interstitial H in amorphous In-Ga-Zn-O with an In:Ga:Zn atomic ratio of 1:3:2, 168-atom cell, configuration 2 by HSE06 (relaxed in HSE06) (remark: a learned potential made the glass; not checked against measurements; the RPA puts such levels lower in energy) => thermodynamic transition level (+1/-1) below E_C (most favorable site per charge state, only hydride configurations at q = -1) -0.59 eV, +1/-1 transition level depth below the conduction band edge, from the global-minimum site of each charge state -0.43 eV
a-SiO2 with a surface OH coverage of 4.1 per nm², reaction O-H* + Si2Cl6 → O-Si(SiCl3)Cl2* + HCl at a full inhibitor layer of (dimethylamino)trimethylsilane (bound by SiMe3(NMe2) + H* → SiC3H9* + C2H7N; 2.8 per nm²), surface cell area 1.45 nm², p = 10 Pa by transition-state theory on r2SCAN+rVV10 (remark: not checked against measurements; one patch of a glass that a learned potential made; the slab has a lower form; with estimated vibrations) => log10 of the net rate per site in s⁻¹ at 250 °C, for this reaction in the absence of competing ones -20.9, log10 of the net rate per site in s⁻¹ at 400 °C, for this reaction in the absence of competing ones -16.6, log10 of the net rate per site in s⁻¹ at 550 °C, for this reaction in the absence of competing ones -13.8
clean (110)-oriented RuAl surface, surface Ru atom (bonded to H, 6 Al and 4 Ru, and to C of the adsorbate; 0.1 Å above the adsorbate-free surface's top heavy atom) beside reacted SiMe3(OMe) (split into C3H9OSi (on Al and Ru) and CH3 (on Al and Ru)), θ = 1.00 nm⁻² by RPBE ΔSCF on r2SCAN+rVV10 geometries (remark: its lab check passed, but had no case like this; other products may be lower) => Ru 3d5/2 core-level shift with respect to the substrate line 0.09 eV
Ti atom occupying an W site in amorphous W2N, averaged over sites by r²SCAN (remark: not checked against measurements; a learned potential made the glass; some hops don't start from their lowest state; sites were chosen for an easy hop of the host's atom) => hopping barrier to a neighbouring vacant W site 0.81 eV
an extra Zn atom in amorphous Al2O3, charge 0, mean over cells' lowest sites by r²SCAN (remark: not checked against measurements; a learned potential made the glass) => dissolution energy relative to bulk Zn 1.87 eV, solution energy with a gas-phase Zn atom as reference 0.39 eV
amorphous In-Zn oxide (In:Zn = 2:1), In atom (bonded to 6 O; 3.22 Å from the defect) at interstitial H (charge -1; as H on metal; nearest metals Zn at 1.7 Å, In at 2.0 Å, Zn at 2.7 Å, In at 2.8 Å and In at 3.2 Å) by LAK on r2SCAN geometries (remark: such values missed their lab check, which had only other elements; a learned potential made the glass; usually not the lowest form at this charge) => ¹¹⁵In quadrupolar coupling constant C_Q -213 MHz
MoSe2 multilayer made of 4 monolayers ordered AbA, BaB, AcA, CaC from bottom to top, stacking listed bottom to top, anions in uppercase by r2SCAN+rVV10 => vdW gap d_vdW between layers 1 and 2 from the bottom (atomic plane to atomic plane) 3.255 Å, vdW gap d_vdW between layers 2 and 3 from the bottom (atomic plane to atomic plane) 3.246 Å, vdW gap d_vdW between layers 3 and 4 from the bottom (atomic plane to atomic plane) 3.255 Å
2H-WS2 (space group P63/mmc, No. 194), point defect Ca_W by HSE => highest thermodynamically stable charge state 0.00 e, lowest stable charge state -2 e
melt-quenched amorphous InGaZnO4 (quench rate 270 K/ps), Zn atom (bonded to 5 O; to 4 O without the defect; 2.57 Å from the defect) at interstitial H (charge -1; as a hydroxyl; nearest metals Ga at 2.5 Å, Ga at 2.6 Å, Zn at 2.6 Å, In at 2.7 Å and Ga at 2.8 Å) by r²SCAN (remark: such values missed their lab check; a learned potential made the glass; it may ionize in a larger cell; metals trap two of the electrons, and in HSE06 such forms are almost never as stable as charge +1; includes a lasting rearrangement of the glass) => QCC C_Q for Zn-67 -29.0 MHz, quadrupolar asymmetry parameter η_Q 0.75
interstitial H near the interface of SiO2 on Si(110), 3.4 Å into the Si from interface 2, bonded to 2 Si at charge +1, bonded to 1 Si at charge -1 by TASK (remark: one site in one model; shallow levels aren't counted; its depth differs with its charge) => thermodynamically stable charge state with the Fermi level at the Si valence band maximum 1 e, stable charge q with the Fermi energy at the bottom of the Si conduction band -1 e
reaction Cu(hfac)* → Cu(CF3C(O)CC(CF3)O)* + H* on Al-terminated θ-CuAl2(001), hfac: hexafluoroacetylacetonate by optB88-vdW//rev-vdW-DF2 (remark: the same calculation in rev-vdW-DF2 missed its lab check; the barrier may be too low, as DFT didn't follow the whole path) => transition-state energy relative to the adsorbed reactant 2.18 eV
(Be, Sn)-codoped w-AlN with Be on 25% and Sn on 25% of cation sites, stress-free, Al24Be12Sn12N48 SQS supercell, one configuration by r2SCAN+rVV10 => static dielectric constant perpendicular to c at fixed strain 10.48, c-axis static dielectric constant, strain-clamped 12.22
shorted FeCAP made of (001)-oriented Pca21 Hf0.5Zr0.5O2 and Mo(110) electrodes, 8 cation planes thick, ordered alloy, bcc Mo strained to fit the film, abrupt single-domain model, polarization counted from cubic fluorite, with Ta in place of all the outermost cations and 1/2 O added for each outermost cation at its top interface by TASK on r2SCAN+rVV10 geometries (remark: not checked against measurements; such voltages were far off in lab checks, mostly with the wrong sign) => built-in bias V_bi (TE minus BE electron barrier, D = 0) 0.13 V
ZnF2 (110) surface, reaction Zn* + F* + SiBr4(g) → ZnBr* + SiFBr3(g) at a top Zn atom (originally bonded to 5 F), 1.65 nm² supercell by ωB97M-V//r2SCAN+rVV10 (remark: not checked against measurements) => energy change on ligand uptake -0.98 eV
Al2O3 on the cation-terminated In0.5Ga0.5As(001) surface, O atom (bonded to 4 Al at 1.80 to 2.08 Å; 4.2 Å from the defect's centre; 4.2 Å into the amorphous Al2O3 from the interface) at an O vacancy (charge +2; 3.3 Å into the amorphous Al2O3 from the interface) in a stack by HSE (remark: one small model of the interface; the alloy is an ordered stand-in) => net charge on O from ground-state IAO population analysis -0.87 e
initially bare amorphous Al2O3, after adsorbing 9.9 HCl per nm², 1.11 nm² cell by HSE06//r2SCAN+rVV10 (remark: a rebuilt layer, which a real surface needn't reach; one patch of a glass that a learned potential made) => surface-modification-induced change in vacuum level relative to the electrostatic potential at the slab center 1.54 eV
the reaction N2H4* → 2 NH2* on Mo/N-terminated β-Mo2N(001) by RPBE//rev-vdW-DF2 (remark: not checked against measurements) => ΔE_r (each adsorbed species calculated separately) -2.16 eV
bare tetragonal SrTiO3(001), SrO-ended, etch step *OH + *OH → *O + H2O(g) (H2O forming from OH and a neighbouring OH; once the site has reacted with 2 HBr), 1.21 nm² cell by HSE06-D3(BJ)//r2SCAN+rVV10 (remark: not checked against measurements; a higher saddle may lie on the way; the initial surface may have a lower form; the product is barely a minimum; the saddle covers only a later part of the step; the saddle covers only part of the step) => reverse barrier from the adsorbed products 0.02 eV
amorphous multicomponent oxide with In, Ga and Zn cations in a mole ratio of 1:4:1, H atom (neighbours Ga at 1.53 Å (which has 4 O); nearest O at 2.70 and 2.73 Å; H at 2.10 Å) at an O vacancy holding two H (charge 0; as two H on metals; the missing O was bonded to 1 In and 2 Ga; nearest metals Ga at 2.1 Å, Ga at 2.4 Å, In at 2.5 Å, Ga at 2.9 Å and Ga at 3.3 Å) by r²SCAN (remark: such values missed their lab check, which had only other elements; a learned potential made the glass) => ²H quadrupole coupling C_Q (eQV_zz/h) 0.083 MHz, quadrupolar asymmetry parameter η_Q 0.04
β-Si3N4(0001) functionalized with NH2 at 6.0/nm² and NH at 6.0/nm², band of the wag of NH2 bonded to Si (3 modes per cell), 1.5 nm² surface cell by r2SCAN+rVV10 (remark: less sure, as it couples to atoms that were held) => relative contribution of the named vibration to the band 52 %
gaseous AlH(nBu), name: butylhydridoaluminium by B2GP-PLYP-D3(BJ)//ωB97X-D3(BJ) => adiabatic ionization energy (AIE) 5.93 eV
the reaction SiF3N(CH3)2* → N(CH3)2* + SiF3* on Si-terminated CoSi2(111) by RPBE//rev-vdW-DF2 (remark: not checked against measurements) => ΔE_r (each adsorbed species calculated separately) -0.44 eV
polar orthorhombic (Pca21) ZrO2 with Sc on 6.25% of the cation sites and Ta on 6.25% of the cation sites, stress-free, one Zr28Sc2Ta2O64 SQS, monodomain, 1 = long axis, 3 = polarization direction with fluorite as the nonpolar reference by r2SCAN+rVV10 (remark: not checked against measurements) => elastic constant C11 369 GPa, elastic constant C22 386 GPa, elastic constant C33 374 GPa, elastic constant C23 125 GPa, elastic constant C13 106 GPa, elastic constant C12 143 GPa
SiCl2I adsorbate on the Si termination of TiSi(210) (axis convention b < c < a) by rev-vdW-DF2 (remark: some starts fell apart, so it may be short-lived) => sum of net atomic Bader charges over the adsorbate -0.73 e, ΔWF on adsorption, 0.97 nm² per adsorbate 0.46 eV, highest harmonic wavenumber of the adsorbate 481 cm-1
gaseous W(CO)4 by PBE0-D3(BJ) => electric dipole moment 4.75 D, orbital energy of the HOMO -6.69 eV, theoretical frontier orbital energy gap 3.47 eV, ZPE correction to the electronic energy 88.3 kJ/mol, standard molar entropy at 298 K 403 J/(mol K), harmonic frequency of the strongest IR band 2053 cm-1
gaseous WCl2, name: tungsten dichloride by ωB97M-V without VV10//ωB97X-D3(BJ) (remark: not checked against measurements; a ground state's spin is unsure) => rotationally averaged electronic polarisability in the static limit 10.9 Å³
reaction Ru(PhEt)(chd)* → Ru(chd)* + PhEt* on Ru(10-15), PhEt: ethylbenzene, chd: 1,3-cyclohexadiene by harmonic transition-state theory on rev-vdW-DF2 (remark: this method missed its lab check on barriers; a bond is so stretched that an adsorbate may be little more than its pieces; the barrier may be too low, as DFT didn't follow the whole path) => log₁₀ of the forward rate constant k_f (s⁻¹) at 200 °C 11.5, log₁₀ of the forward rate constant k_f (s⁻¹) at 300 °C 11.8, log₁₀ of the forward rate constant k_f (s⁻¹) at 400 °C 12.0
HfO2:Sb (Pca2₁, 18.8% cation-site substitution, 4.69% of O sites vacant for charge balance), stress-free, single Hf26Sb6O61 special quasirandom structure, collective polarization reversal through the Pbcm intermediate with oxygen crossing the cation planes by r²SCAN (remark: the same calculation in r2SCAN+rVV10 missed its lab check; real films switch at far lower fields) => intrinsic coercive field from the maximum slope of the switching path, forward 18.5 MV/cm, E_c,int from the path's maximum slope, backward direction 14.0 MV/cm
the gas-phase ligand exchange SiCl(CH3)3 + AlCl3 → SiCl2(CH3)2 + Al(CH3)Cl2 by CCSD(T)//ωB97X-D3(BJ) (remark: not checked against measurements) => enthalpy change of the reaction at 298 K 42.7 kJ/mol
N_O in amorphous In-Ga-Zn-O (In:Ga:Zn = 4:2:3), on O site, pre-defect bond distances to Zn/In/In = 1.90/2.05/2.19 Å by HISS (remark: a learned potential made the glass; not checked against measurements, and a related check on crystals missed; a single hole may be bound too weakly; one site in one model; may include the glass's own relaxation) => correlation energy U including structural relaxation 0.14 eV
tetragonal PbTiO3(001) thin film (space group P4mm) with palladium (001) top and bottom electrodes shorted together, 16 cation planes thick, ending in TiO2 below and PbO above, fcc Pd strained to fit the film, abrupt single-domain model, polarized away from the top interface by r2SCAN+rVV10 (remark: not checked against measurements) => out-of-plane strain ε_33 at the film's midplane (reference: bulk at the same in-plane lattice) -3.8 %, average out-of-plane polar off-centering of cations relative to anions in the bulk 0.41 Å
organosilicate glass (SiCOH) with CH3/Si = 2/3 (Si27C18O45H54 model), reaction Si-CH3 + H2O → Si-OH + CH4 of one molecule with one Si-CH3 bond, after reaction at one Si–C bond (1.83 Å) chosen for its low-lying transition state, where the attacked Si had 3 O and 1 C neighbors and the leaving C had 3 H and 1 Si, at 111°, 111° and 111° to the bond by r2SCAN+rVV10 (remark: the glass is a bond-switching model) => Si···O separation of the attacked centre and the guest molecule's O 1.61 Å